DFT results

Cu$_2$Co in Fm$\bar{3}$m, #225 by DFT (PBEsol) -> lowest optical phonon frequency at Γ (imaginary shown as negative) 175.4 cm^-1
BiLa$_2$F$_2$Cl in P4mm, #99 by PET-MAD-S 1.6 (machine-learned potential) -> lowest optical phonon frequency at Γ (imaginary shown as negative) 51.96 cm^-1
rock-salt InSb in Fm$\bar{3}$m, #225, uniaxial [111] strain of -1% by PET-MAD-S 1.6 (machine-learned potential) -> lowest optical phonon frequency at Γ (imaginary shown as negative) 96.85 cm^-1
CdHgSSe in R3m, +2.4% uniaxial strain along [0001] by DFT (PBEsol) -> lowest optical phonon frequency at Γ (imaginary shown as negative) 29.14 cm^-1
InS in P6$_3$mc, #186 by PBE+D3(BJ) -> lowest optical phonon frequency at Γ (imaginary shown as negative) 14.01 cm^-1
Bi$_2$O$_2$S in I4/mmm, #139 by WC -> lowest optical phonon frequency at Γ (imaginary shown as negative) 61.54 cm^-1
VGaO$_4$ in P$\bar{4}$2$_1$m, #113 by DFT (PBEsol) -> lowest optical phonon frequency at Γ (imaginary shown as negative) -190.7 cm^-1
wurtzite ZnSe in P6$_3$mc, #186, uniaxial [0001] strain of +1% by DFT (PBEsol) -> lowest optical phonon frequency at Γ (imaginary shown as negative) 52.33 cm^-1
NbTi$_4$N$_5$ in I4/mmm, #139 by MACE-MPA-0 (machine-learned potential) -> lowest optical phonon frequency at Γ (imaginary shown as negative) 88.71 cm^-1
4H-Ge by GFN1-xTB (tight binding) -> lowest optical phonon frequency at Γ (imaginary shown as negative) 41.63 cm^-1
Ta2MoCo9 in R3m by EAM (force field) -> lowest optical phonon frequency at Γ (imaginary shown as negative) 81.51 cm^-1
Al4PAs2Sb in R3m, +0.5% uniaxial strain along [0001] by MACE-MPA-0 (machine-learned potential) -> lowest optical phonon frequency at Γ (imaginary shown as negative) 53.59 cm^-1
NbSe$_2$, 2D form, +1% in-plane biaxial strain by PET-MAD-S 1.6 (machine-learned potential) -> lowest optical phonon frequency at Γ (imaginary shown as negative) 110.1 cm^-1
GaInO$_3$ in R32, #155, (10$\bar{1}$0) in-plane biaxial strain of -1.5% by DFT (PBE) -> lowest optical phonon frequency at Γ (imaginary shown as negative) 125.5 cm^-1, mean high-frequency relative permittivity 4.868, n$_{avg}$ (long-wavelength limit, mean over directions) 2.206
Ga3SbN4 in Amm2 by MACE-MPA-0 (machine-learned potential) -> lowest optical phonon frequency at Γ (imaginary shown as negative) 23.38 cm^-1
GeC in P63/mmc, at 1.5 GPa by GFN1-xTB (tight binding) -> lowest optical phonon frequency at Γ (imaginary shown as negative) 26.72 cm^-1
B2AsSb in P3m1, -1.6% biaxial strain in the (0001) plane by PW91 -> lowest optical phonon frequency at Γ (imaginary shown as negative) 106.8 cm^-1
Zn2AsBr in R3m by PET-OMat-S (machine-learned potential) (remark: doubtful: it relaxed to a cell whose proportions differ from the given one's by over 8%) -> lowest optical phonon frequency at Γ (imaginary shown as negative) 45.38 cm^-1
ordered CdS$_{0.5}$Te$_{0.5}$ in P3m1, #156 by PBE+D3(BJ) -> lowest optical phonon frequency at Γ (imaginary shown as negative) 27.30 cm^-1
Li3SnC2 in Imm2 by PET-MAD-S 1.6 (machine-learned potential) -> lowest optical phonon frequency at Γ (imaginary shown as negative) -155.9 cm^-1
hexagonal InN, +1% biaxial (11$\bar{2}$0) strain at constant perpendicular cell length by GFN1-xTB (tight binding) -> lowest optical phonon frequency at Γ (imaginary shown as negative) 68.69 cm^-1
In$_3$ScO$_6$ in Cm, #8 by MACE-MPA-0 (machine-learned potential) -> lowest optical phonon frequency at Γ (imaginary shown as negative) 59.77 cm^-1
B$_2$NP in R3m, #160, (0001) in-plane biaxial strain of +1% by SevenNet-0 (machine-learned potential) -> lowest optical phonon frequency at Γ (imaginary shown as negative) 264.8 cm^-1
ordered Zr$_{0.5}$Ti$_{0.5}$S$_2$ in P$\bar{3}$m1, #164, (0001) in-plane biaxial strain of +2.4% by DFT-LDA -> lowest optical phonon frequency at Γ (imaginary shown as negative) 20.37 cm^-1
CuBr, sheet, on the lattice of CuI by DFT (PBE) -> lowest optical phonon frequency at Γ (imaginary shown as negative) -36.54 cm^-1
ScAlN2 in R-3m, +2% biaxial strain in the (11-20) plane by PW91 -> lowest optical phonon frequency at Γ (imaginary shown as negative) 172.6 cm^-1
ordered Mg$_{0.5}$Zn$_{0.5}$O in P4/mmm, #123, +1.5% biaxial (001) strain at constant perpendicular cell length by DFT (PBEsol) -> lowest optical phonon frequency at Γ (imaginary shown as negative) 173.2 cm^-1, mean high-frequency relative permittivity 4.364, n$_{avg}$ (long-wavelength limit, mean over directions) 2.089, n$_e$ − n$_o$ -0.004
SnTi$_3$ in Fm$\bar{3}$m, #225 by PET-OMat-S (machine-learned potential) -> lowest optical phonon frequency at Γ (imaginary shown as negative) 158.5 cm^-1
CaH$_2$ in Fm$\bar{3}$m, #225 by PET-OMat-S+D3(BJ) (machine-learned potential) -> lowest optical phonon frequency at Γ (imaginary shown as negative) 727.9 cm^-1
ordered CdSe$_{0.5}$Te$_{0.5}$ in P3m1, #156, -1.5% biaxial (11$\bar{2}$0) strain at constant perpendicular cell length by PET-MAD-S 1.6 (machine-learned potential) -> lowest optical phonon frequency at Γ (imaginary shown as negative) 26.08 cm^-1
ordered HgTe$_{0.5}$S$_{0.5}$ in P$\bar{4}$m2, #115 by DFT (PBEsol) -> lowest optical phonon frequency at Γ (imaginary shown as negative) 19.61 cm^-1
Pd$_4$YSrC$_4$ in F222, #22 by MACE-MPA-0 (machine-learned potential) -> lowest optical phonon frequency at Γ (imaginary shown as negative) -78.72 cm^-1